Calculated properties

| crystal | system | functional | remark | result |
|---|---|---|---|---|
| bare (110) face of tungsten | reaction SiH2(NEt2)2 → SiH(NEt2)2* + H* (SiH2(NEt2)2 = bis(diethylamino)silane) at a full inhibitor layer of butanethiol (bound by BuSH → C4H9S* + ½ H2; 6.1 per nm²), surface cell area 1.48 nm² | r²SCAN+rVV10 | not checked against measurements; from a constrained structure, not a true saddle; the inhibitors move aside, over an unknown barrier | transition-state energy (relative to the separated reactants) 8.09 eV; activation barrier (from the adsorbed state) 8.56 eV; shift of the transition-state energy by the inhibitor (inhibited less uninhibited surface, each at its best site) 12.05 eV |
| wurtzite CoO(0001) with 5.7 bridging OH per nm² (a model of native cobalt oxide) | reaction Ru(EtCp)2 → C14H17Ru* + H* (by C-H scission, and then H2O leaves to the gas; Ru(EtCp)2 = bis(ethylcyclopentadienyl)ruthenium) at a full inhibitor layer of (dimethylamino)trimethylsilane (bound by SiMe3(NMe2) + H* → SiC3H9* + C2H7N; 2.8 per nm²), surface cell area 1.40 nm² | optB88-vdW//r²SCAN+rVV10 | not checked against measurements; from a constrained structure, not a true saddle; the highest top is that of the by-product's leaving; the true top may be higher; this method nearly closes the oxide's gap | transition-state energy (relative to the separated reactants) 2.15 eV; activation barrier (from the adsorbed state) 2.96 eV; energy of an earlier top, at which the bonds change (relative to the separated reactants) 1.78 eV |
| model native oxide of W: a-WO3, 4.1 OH nm⁻² | reaction O-[C6H11]* + Ru(EtCp)2 → O-Ru(EtCp)* + [C6H11]EtCp (Ru(EtCp)2 = bis(ethylcyclopentadienyl)ruthenium) at a full inhibitor layer of 3-hexyne (bound by hexyne + H* → C6H11*; 2.7 per nm²), less one molecule per cell,, surface cell area 1.46 nm² | optB88-vdW//r²SCAN+rVV10 | not checked against measurements; from a constrained structure, not a true saddle; one patch of a glass that a learned potential made | transition-state energy (relative to the separated reactants) 3.89 eV; activation barrier (from the adsorbed state) 5.14 eV |
| amorphous HfO2 with 6.7 OH per nm² | reaction O-[C6H12BO2]* + HfCl4 → O-HfCl3* + [C6H12BO2]Cl at a full inhibitor layer of pinacolborane (bound by HBpin + H* → BC6H12O2* + H2; 3.3 per nm²), less one molecule per cell,, 1.19 nm² cell | rev-vdW-DF2//r²SCAN+rVV10 | not checked against measurements; one patch of a glass that a learned potential made | transition-state energy (relative to the separated reactants) 0.74 eV; activation barrier (from the adsorbed state) 1.26 eV; reaction energy (from the separated reactants to the adsorbed products) 0.50 eV; reaction energy (from the separated reactants to the separated products) 0.92 eV |
| bare (111) face of iridium | reaction Ru(EtCp)2 → C14H17Ru* + H* (by C-H scission; Ru(EtCp)2 = bis(ethylcyclopentadienyl)ruthenium), surface cell area 1.02 nm² | optB88-vdW//r²SCAN+rVV10 | r2SCAN+rVV10 missed its lab check on barriers; a higher saddle may lie on the way; crowded by its periodic images | transition-state energy (relative to the separated reactants) -1.46 eV |
| OH-terminated amorphous SiO2 (4.1 OH nm⁻²) | reaction O-H* + Ru(tmm)(CO)3 → O-Ru(CO)3(tmm·H)* (Ru(tmm)(CO)3 = tricarbonyl(trimethylenemethane)ruthenium) at a full inhibitor layer of (dimethylamino)dimethyl(octyl)silane (bound by SiMe2(nOct)(NMe2) + H* → SiC10H23* + C2H7N; 2.8 per nm²), less one molecule per cell,, surface cell area 1.45 nm² | ωB97M-V//r²SCAN+rVV10 | not checked against measurements; one patch of a glass that a learned potential made; the reference layer relaxed to a lower form; the slab has a lower form | transition-state energy (relative to the separated reactants) 0.89 eV; activation barrier (from the adsorbed state) 1.67 eV; shift of the transition-state energy by the inhibitor (inhibited less uninhibited surface, each at its best site) 0.76 eV; reaction energy (from the separated reactants to the adsorbed products) -0.52 eV |
| (110) face of molybdenum with a half monolayer of atomic oxygen adsorbed in threefold hollow positions (2×1 periodicity) | reaction MoO2Cl2 → MoO2Cl* + Cl* at a full inhibitor layer of aniline (bound by aniline → C6H6N* + ½ H2; 3.9 per nm²), surface cell area 1.82 nm² | optB88-vdW//r²SCAN+rVV10 | not checked against measurements; the inhibitors move aside, over an unknown barrier; the top may be a constrained point on the way into the layer | transition-state energy (relative to the separated reactants) 0.14 eV; shift of the transition-state energy by the inhibitor (inhibited less uninhibited surface, each at its best site) 1.88 eV |
| bare Ru(0001) | reaction Ru(tmm)(CO)3 → C7H5O3Ru* + H* (by C-H scission; Ru(tmm)(CO)3 = tricarbonyl(trimethylenemethane)ruthenium) at a full inhibitor layer of 1,3-diisopropylimidazol-2-ylidene (bound by IiPr → C9H15N2* + ½ H2; 1.9 per nm²), 1.57 nm² cell | r²SCAN+rVV10 | not checked against measurements; the inhibitors move aside, over an unknown barrier | transition-state energy (relative to the separated reactants) 0.42 eV; activation barrier (from the adsorbed state) 0.90 eV; shift of the transition-state energy by the inhibitor (inhibited less uninhibited surface, each at its best site) 4.05 eV; reaction energy (from the separated reactants to the adsorbed products) -0.26 eV |
| bare (100) face of copper | reaction Ru(tmm)(CO)3 → Ru(tmm)(CO)2* + CO* (Ru(tmm)(CO)3 = tricarbonyl(trimethylenemethane)ruthenium), surface cell area 1.01 nm² | optB88-vdW//r²SCAN+rVV10 | r2SCAN+rVV10 missed its lab check on barriers; a higher saddle may lie on the way | transition-state energy (relative to the separated reactants) -0.47 eV |
| H-terminated Ge(100)-(2×1), one H per surface dimer atom | reaction Ge-H* + MoOCl4 → Ge-Cl* + MoHOCl3, surface cell area 1.28 nm² | HSE06-D3(BJ)//r²SCAN+rVV10 | r2SCAN+rVV10 missed its lab check on barriers | transition-state energy (relative to the separated reactants) -0.28 eV |
| bare TiN(100) | reaction [C4H3S]* + Mo(CO)6 → [C4H3S]Mo(CO)5* + CO at a full inhibitor layer of thiophene (bound by thiophene → C4H3S* + ½ H2; 3.9 per nm²), less one molecule per cell,, 1.78 nm² cell | r²SCAN+rVV10 | not checked against measurements; from a constrained structure, not a true saddle | transition-state energy (relative to the separated reactants) 0.73 eV; activation barrier (from the adsorbed state) 1.83 eV |
| amorphous Al2O3 with 7.2 OH per nm² | reaction O-H* + MoO2Cl2 → O-MoO2Cl* + HCl at a full inhibitor layer of butylsilane (bound by SiH3(nBu) + H* → SiC4H11* + H2; 2.7 per nm²), less one molecule per cell,, 1.11 nm² cell | r²SCAN+rVV10 | not checked against measurements; a higher saddle may lie on the way; an unconfirmed saddle; one patch of a glass that a learned potential made; the slab has a lower form | transition-state energy (relative to the separated reactants) -0.37 eV; activation barrier (from the adsorbed state) 0.42 eV |
| amorphous MoO3 with 4.1 OH per nm² (a model of molybdenum's native oxide) | reaction Ru(tmm)(CO)3 → Ru(tmm)(CO)2* + CO (Ru(tmm)(CO)3 = tricarbonyl(trimethylenemethane)ruthenium) at a full inhibitor layer of aniline (bound by aniline + OH* → C6H6N* + H2O; 2.7 per nm²), less one molecule per cell,, 1.46 nm² cell | rev-vdW-DF2//r²SCAN+rVV10 | not checked against measurements; from a constrained structure, not a true saddle; one patch of a glass that a learned potential made | transition-state energy (relative to the separated reactants) 1.13 eV; activation barrier (from the adsorbed state) 1.99 eV; shift of the transition-state energy by the inhibitor (inhibited less uninhibited surface, each at its best site) 0.27 eV |
| bare (0001) face of cobalt | reaction Ru(EtCp)2 → Ru(EtCp)* + EtCp* (Ru(EtCp)2 = bis(ethylcyclopentadienyl)ruthenium) at a full inhibitor layer of trimethoxy(propyl)silane (bound by Si(nPr)(OMe)3 → SiC6H15O3* + ½ H2; 1.4 per nm²), less one molecule per cell,, surface cell area 1.47 nm² | optB88-vdW//r²SCAN+rVV10 | not checked against measurements; from a constrained structure, not a true saddle | transition-state energy (relative to the separated reactants) 0.42 eV; shift of the transition-state energy by the inhibitor (inhibited less uninhibited surface, each at its best site) 0.87 eV |
| a-Si3N4 with 4.3 F/nm² and 4.3 NH/nm² | reaction Mo(PhEt)2 → Mo(PhEt)* + PhEt (Mo(PhEt)2 = bis(ethylbenzene)molybdenum), surface cell area 1.16 nm² | optB88-vdW//r²SCAN+rVV10 | r2SCAN+rVV10 missed its lab check on barriers; a lower path may exist; a structure isn't fully relaxed; from a constrained structure, not a true saddle; its edge-sharing tetrahedra may be unusually reactive; one patch of a glass that a learned potential made; the slab has a lower form | transition-state energy (relative to the separated reactants) 0.79 eV |
| ZnO(0001) (wurtzite, hydroxylated, bridging OH 5.6/nm²) | reaction O-H* + Ru(EtCp)2 → O-Ru(EtCp)* + EtCpH (Ru(EtCp)2 = bis(ethylcyclopentadienyl)ruthenium) at a full inhibitor layer of aniline (bound by aniline + OH* → C6H6N* + H2O; 4.9 per nm²), less one molecule per cell,, surface cell area 1.44 nm² | rev-vdW-DF2//r²SCAN+rVV10 | not checked against measurements; from a constrained structure, not a true saddle; the polar slab has an unscreened field | transition-state energy (relative to the separated reactants) 5.15 eV; activation barrier (from the adsorbed state) 5.74 eV; shift of the transition-state energy by the inhibitor (inhibited less uninhibited surface, each at its best site) 4.14 eV |
| bare (111) face of rhodium | reaction Ru(EtCp)2 → Ru(EtCp)* + EtCp* (Ru(EtCp)2 = bis(ethylcyclopentadienyl)ruthenium) at a full inhibitor layer of butanethiol (bound by BuSH → C4H9S* + ½ H2; 7.0 per nm²), surface cell area 0.99 nm² | rev-vdW-DF2//r²SCAN+rVV10 | not checked against measurements; a surface atom is drawn up, over an unknown barrier; its electronic state is in doubt; r2SCAN+rVV10's magnetism here may be an artefact; the top may be a constrained point on the way into the layer | transition-state energy (relative to the separated reactants) 4.68 eV; shift of the transition-state energy by the inhibitor (inhibited less uninhibited surface, each at its best site) 6.77 eV |
| Si(100)-(2×1) with one Si–NH2 and one Si–H per dimer and all Si–NH2 sites along the same edge of the row | reaction [C4H9S]* + Ru(EtCp)2 → EtCp* + [C4H9S]Ru(EtCp) (Ru(EtCp)2 = bis(ethylcyclopentadienyl)ruthenium) at a full inhibitor layer of butanethiol (bound by BuSH + NH2* → C4H9S* + NH3; 3.4 per nm²), surface cell area 1.18 nm² | HSE06-D3(BJ)//r²SCAN+rVV10 | not checked against measurements; from a constrained structure, not a true saddle | transition-state energy (relative to the separated reactants) 4.52 eV; activation barrier (from the adsorbed state) 5.22 eV |